Computed values

1. the reaction Ir(CO)* → Ir* + CO* on Ir(100): RPBE//rev-vdW-DF2 (remark: this method puts whole depositions too far uphill) reaction energy with each species adsorbed separately 0.03 eV
2. the reaction Al(N(CH3)2)Cl* → AlCl* + N(CH3)2* on Al/Cu-terminated θ-CuAl2(101): rev-vdW-DF2 (remark: this method puts whole depositions too far uphill) reaction energy with each species adsorbed separately 0.24 eV
3. the reaction Mo(CO)5* → Mo(CO)4* + CO* on Mo/N-terminated β-Mo2N(001): r2SCAN+rVV10//rev-vdW-DF2 (remark: this method puts whole depositions too far uphill; a bond is so stretched that an adsorbate may be little more than its pieces; a ligand is bound by another atom than usual) reaction energy with each species adsorbed separately -0.13 eV
4. amorphous SiO2 surface with a coverage of 4.1 OH/nm², etch step (*O)SiF3 + HCl(g) + NH3(g) → *OH + NH3(g) + SiClF3(g) (HCl breaking the last Si-O back bond, with NH3 as the proton's relay; once the site has reacted with 2 HF), Si site with initial Si-F bond lengths of 1.56, 1.57 and 1.57 Å and Si-O of 1.60 Å, cleavage of the 1.60 Å bond, 1.45 nm² surface cell: rev-vdW-DF2//r2SCAN+rVV10 (remark: not checked against measurements; one patch of a glass that a learned potential made; one site of one small amorphous model; the product is barely a minimum; the surface is metastable, as it has a lower form) ΔE (separated reactants → adsorbed products) -0.47 eV, ΔE_des for removal of both gas-phase products 0.72 eV
5. reaction Ni(dmap)2* → Ni(CH3N(CH3)CH2C(CH3)O)(dmap)* + H* on Ni/Si-terminated NiSi(111), dmap: 1-dimethylamino-2-propoxide: rev-vdW-DF2 (remark: this method puts whole depositions too far uphill) reaction energy with each species adsorbed separately 0.36 eV
6. reaction Ti(N(CH3)2)4* + H* → Ti(N(CH3)2)3* + HN(CH3)2* on Si/Ti-terminated Ti5Si3(0001): optB88-vdW//rev-vdW-DF2 (remark: this method puts whole depositions too far uphill; the program warned about an electronic state) reaction energy with each species adsorbed separately 0.44 eV
7. the reaction CH3CH2CH2CH2* → CH3CH2CH2CH* + H* on Mo/Si-terminated tetragonal MoSi2(110): optB88-vdW//rev-vdW-DF2 (remark: not checked against measurements) reaction energy with each species adsorbed separately 0.09 eV
8. MgO(100) surface without adsorbates, reaction Si2Cl6 → SiCl3* + SiCl3* (dissociative adsorption; SiCl3 = trichlorosilyl), surface supercell of 1.41 nm²: ωB97M-V//r2SCAN+rVV10 (remark: not checked against measurements) reaction energy from separated reactants to product -1.72 eV
9. CH3CH(CH2)CH3 detachment step on Al–Ru-terminated RuAl(110) (AlCp(CH3CH(CH2)CH3)2* → AlCp(CH3CH(CH2)CH3)* + CH3CH(CH2)CH3*): optB88-vdW//rev-vdW-DF2 (remark: this method puts whole depositions too far uphill; an adsorbate's ring lies on the surface, and has nearly left its metal) reaction energy with each species adsorbed separately -0.08 eV
10. h-La2O3(0001), bare, etch step HCl(g) → Cl (on 2 La) + H (on 1 O), with the surface's La-O formed (HCl splitting its H-Cl bond, starting over La and O), in-plane cell area of 1.20 nm²: HSE06-D3(BJ)//r2SCAN+rVV10 (remark: not checked against measurements) product energy relative to the separated reactants -2.10 eV
11. reaction Ni(CH2CHCH)* → Ni* + CH2CHCH* on Ni-terminated δ-Ni2Si(100) (axes b < a < c) precovered with 8.6 SiCl per nm², A = 1.05 nm²: r2SCAN+rVV10//rev-vdW-DF2 (remark: this method puts whole depositions too far uphill; the layer rearranges into a higher form than its reference, and a lower one may exist; the layer rearranges into a lower form than its reference; the surface itself rearranges; the layer has a lower arrangement that the search missed) reaction energy with each species adsorbed separately 1.34 eV
12. the reaction HBr* → Br* + H* on Sc/Si-terminated ScSi(010) (axes c < a < b): optB88-vdW//rev-vdW-DF2 (remark: not checked against measurements) reaction energy with each species adsorbed separately -2.70 eV
13. the reaction SiH2OC(CH3)(CHC(CH3)(O))* → acac* + SiH2* on Co/Si-terminated CoSi2(110), acac: acetylacetonate: optB88-vdW//rev-vdW-DF2 (remark: not checked against measurements) reaction energy with each species adsorbed separately 0.23 eV
14. H-covered Ge(001)-2×1, reaction H* + H* → H2(g) (recombinative desorption) at neighbouring atoms of two dimers in one row (Ge-H and Sn-H), 2.56 nm² cell: r2SCAN+rVV10 (remark: not checked against measurements) reaction energy to the separated products 1.22 eV, E_rxn, adsorbed final state, no desorption 1.15 eV, E_des (product) 0.07 eV
15. CHCC* → CH* + C2* on D0₂₃ ZrAl3(110) (Al-terminated): rev-vdW-DF2 (remark: not checked against measurements) reaction energy with each species adsorbed separately 0.52 eV
16. amorphous-phase TeO2, reaction Te-O + NH3 → Te-NH2 + H-O of one molecule with one Te-O bond, representative scissile bond of 1.99 Å, attacked Te center 4-fold coordinated by O, departing O 2-fold by Te with a bond angle of 126°: r2SCAN on r2SCAN+rVV10 geometries (remark: the same calculation in r2SCAN+rVV10 missed its lab check on reaction energies; a learned potential made the glass; other bonds change too) overall reaction energy from the free gas molecule and guest-free glass to the product (negative if downhill) 1.17 eV
17. clean GaP(110) surface, reaction Zn (adatom) + Ga (top layer) → Zn (top layer) + Ga (adatom) (an adatom's exchange into the top layer), surface supercell of 1.25 nm²: rev-vdW-DF2//r2SCAN+rVV10 (remark: not checked against measurements) reaction energy (ΔE_rxn) -0.08 eV
18. hydroxylated anatase TiO2(001) with 4.7 terminal OH/nm², reaction O-H* + Zr(NMe2)4 → O-Zr(NMe2)3* + HNMe2 (first ligand exchange), surface supercell of 1.28 nm²: RPBE//r2SCAN+rVV10 (remark: not checked against measurements) reaction energy from separated reactants to separated products, best site found 1.00 eV
19. the reaction Si2H6* → 2 SiH3* on Si-terminated Mo3Si(110) precovered with 5.9 I per nm², 1.35 nm² cell: optB88-vdW//rev-vdW-DF2 (remark: not checked against measurements; it may split as it lands; an adsorbed state may be short-lived) reaction energy with each species adsorbed separately 1.09 eV
20. the reaction Rh(MeCp)(chd)* + O* → Rh(chd)* + cyclo[C(CH3)(O)CHCHCHCH]* on Rh(100), chd: 1,3-cyclohexadiene: optB88-vdW//rev-vdW-DF2 (remark: this method puts whole depositions too far uphill; an adsorbed state has a lower form, perhaps behind a barrier) reaction energy with each species adsorbed separately -2.21 eV
21. reaction Al(N(CH3)2)2(dmap)* → Al(N(CH3)2)2* + dmap* on Al-terminated NiAl(100), dmap: 1-dimethylamino-2-propoxide: rev-vdW-DF2 (remark: this method puts whole depositions too far uphill) reaction energy with each species adsorbed separately -0.36 eV
22. otherwise clean (110)-oriented AlAs surface, reaction In(CH3)2* → InCH3* + CH3* (decomposition of an adsorbed fragment; the group's CH3 moves to a surface Al atom that is three or more bonds from its site, and its In atom bonds to a surface As atom that is two bonds from its site) at two bonded surface atoms (Al-CH3 and As-In(CH3)2), surface supercell of 1.36 nm²: r2SCAN+rVV10 (remark: not checked against measurements) reaction energy (ΔE_rxn) 0.01 eV, reaction energy into the product at the optimal site identified -0.40 eV
23. SiH2Cl2* → SiHCl2* + H* over RuSi(110) in the CsCl structure type, Ru/Si-terminated, carrying 3.1 PF3/nm², A = 0.97 nm²: optB88-vdW//rev-vdW-DF2 (remark: not checked against measurements; it may split as it lands) reaction energy with each species adsorbed separately -0.34 eV
24. amorphous-phase GeS2, reaction Ge-S + H2 → Ge-H + H-S of one molecule with one Ge-S bond, mean of representative bonds, n = 3: r2SCAN on r2SCAN+rVV10 geometries (remark: the same calculation in r2SCAN+rVV10 missed its lab check on reaction energies; a learned potential made the glass) overall reaction energy from the free gas molecule and guest-free glass to the product (negative if downhill) 0.47 eV